{"compound": "Pb5I2F8", "space_group": "R3m", "method": "r2SCAN shifted to the HSE06 gap + SOC", "n_∞": 2.17, "electronic dielectric constant": 4.73, "index of refraction at 589 nm": 2.28, "double refraction at long wavelengths": 0.105, "birefringence value (Δn) at λ = 589 nm": 0.124, "Abbe no.": 15}
{"compound": "Zr2NbCu", "space_group": "P4/mmm", "method": "DFT (r2SCAN)", "bulk modulus B [GPa]": 118}
{"compound": "CaLa4Pt4", "space_group": "I4/m", "method": "DFT (r2SCAN)", "number of electrons in occupied 5d states per La atom": 2.1, "occupied La 5d band centre relative to E_F [eV]": -2.72, "number of electrons in occupied 4f states per La atom": 0.2, "occupied La 4f band centre relative to E_F [eV]": -2.69, "number of electrons in occupied 5d states per Pt atom": 9.0, "occupied Pt 5d band centre relative to E_F [eV]": -3.52}
{"compound": "YMgPd2Ga2", "space_group": "P-3m1", "method": "DFT (r2SCAN)", "yttrium electric field gradient (V_zz) [×10²¹ V/m²]": -3.35, "EFG asymmetry parameter η at the Y site": 0.00, "magnesium electric field gradient (V_zz) [×10²¹ V/m²]": 0.25, "EFG asymmetry parameter η at the Mg site": 0.00, "magnitude of the Mg quadrupole coupling constant [MHz]": 1.19, "highest nuclear quadrupole resonance frequency of magnesium [MHz]": 0.356}
{"compound": "Hf5MoRu4", "space_group": "P4/mmm", "method": "DFT (r2SCAN)", "mean atomic volume [A^3/atom]": 17.1}
{"compound": "Sr3Ta4O12", "space_group": "Im-3", "method": "hybrid DFT (HSE06)", "theoretical electronic band gap E_g with SOC included [eV]": 0.00}
{"compound": "PdAu4Bi10", "space_group": "R-3m", "method": "r2SCAN+rVV10", "elastic stiffness constant C11 [GPa]": 90.5, "elastic stiffness constant C12 [GPa]": 68.8, "elastic stiffness constant C13 [GPa]": 73.9, "elastic stiffness constant C33 [GPa]": 88.6, "elastic stiffness constant C44 [GPa]": 16.4, "elastic stiffness constant C14 [GPa]": 9.6}
{"compound": "ScAgAu2Al2", "space_group": "P-3m1", "method": "DFT (r2SCAN)", "aluminum electric field gradient (V_zz) [×10²¹ V/m²]": 3.04, "EFG asymmetry parameter η at the Al site": 0.00, "magnitude of the Al quadrupole coupling constant [MHz]": 10.8, "highest nuclear quadrupole resonance frequency of aluminum [MHz]": 3.23}
{"compound": "Mg2GeBi", "space_group": "R3m", "method": "r2SCAN+rVV10", "lightness (L*)": 70, "a*": 4, "CIELAB b*": -9, "metric chroma C*_ab": 10}
{"compound": "Ni2ZnP", "space_group": "Pnma", "method": "DFT (r2SCAN)", "number of electrons in occupied 3d states per Ni atom": 8.9, "occupied Ni 3d band centre relative to E_F [eV]": -2.37, "number of electrons in occupied 3d states per Zn atom": 10, "occupied Zn 3d band centre relative to E_F [eV]": -7.67, "number of electrons in occupied 3p states per P atom": 4.0, "occupied P 3p band centre relative to E_F [eV]": -5.52}
{"compound": "NiRh2IrAl4", "space_group": "R-3m", "method": "DFT (r2SCAN)", "density of states at the Fermi energy including spin-orbit interaction [per eV per atom]": 0.31, "E_coh with spin-orbit coupling [eV atom⁻¹]": 5.44}
{"compound": "Sr3OTe2", "space_group": "C2/c", "method": "r2SCAN+rVV10", "effective hole mass parallel to b [m₀]": 1.3, "effective hole mass along a direction tilted 3° from the normal to the b–c plane [m₀]": 1.4, "hole eff. mass (3° from c) [m₀]": 2.1}
{"compound": "Y3RuRh2", "space_group": "P4/mmm", "method": "DFT (r2SCAN)", "lightness (L*)": 72, "a*": 4, "CIELAB b*": 7, "metric chroma C*_ab": 8}
{"compound": "C11H11IN2O2", "space_group": "P-1", "method": "r2SCAN+rVV10", "number of electrons in occupied 2p states per N atom": 3.1, "centroid of the occupied N 2p PDOS (E_VBM = 0) [eV]": -5.52, "number of electrons in occupied 5p states per I atom": 4.9, "centroid of the occupied I 5p PDOS (E_VBM = 0) [eV]": -1.85}
{"compound": "La2Fe2Si2B", "space_group": "C2/m", "method": "DFT (r2SCAN)", "elastic stiffness constant C46 [GPa]": 2.5}
{"compound": "MgScTiS4", "space_group": "Imma", "method": "DFT (r2SCAN)", "volumetric mass density [g/cm³]": 2.80}
{"compound": "NaTlBa2Br6", "space_group": "R3", "method": "r2SCAN + SOC", "valence-band spin splitting [meV]": 20, "valence-band linear Rashba/Dresselhaus spin-splitting coefficient [eV Å]": 0.09, "conduction band spin-splitting energy [meV]": 11, "conduction-band spin-splitting coefficient α [eV Å]": 0.15}
{"compound": "Sc3CoSb2", "space_group": "Pnma", "method": "DFT (r2SCAN)", "average QTAIM atomic volume of Sc [Å^3]": 12.7, "average QTAIM atomic volume of Co [Å^3]": 20.2, "average QTAIM atomic volume of Sb [Å^3]": 34.7}
{"compound": "Mo3Ga8", "space_group": "C2/m", "method": "DFT (r2SCAN)", "ΔE_f [eV atom⁻¹]": -0.15}
{"compound": "Y2Ni2Au", "space_group": "Cmmm", "method": "DFT (r2SCAN)", "worst-axis ρ_0λ [×10⁻¹⁶ Ω m²]": 13.8}
{"compound": "Pd2Zn", "space_group": "P-3m1", "method": "DFT (r2SCAN)", "mean atomic volume [A^3/atom]": 14.4}
{"compound": "Pd9AgZn2", "space_group": "P4/mmm", "method": "DFT (r2SCAN)", "average partial charge on palladium by Bader partitioning [e]": -0.15, "average partial charge on silver by Bader partitioning [e]": 0.16, "average partial charge on zinc by Bader partitioning [e]": 0.58}
{"compound": "Y3SbSe", "space_group": "Pnma", "method": "r2SCAN+rVV10", "magnetization M [Bohr magnetons per atom]": 0.00}
{"compound": "RbPbPSe4", "space_group": "P21/m", "method": "r2SCAN+rVV10", "number of electrons in occupied 4p states per Se atom": 4.6, "centroid of the occupied Se 4p PDOS (E_VBM = 0) [eV]": -1.91}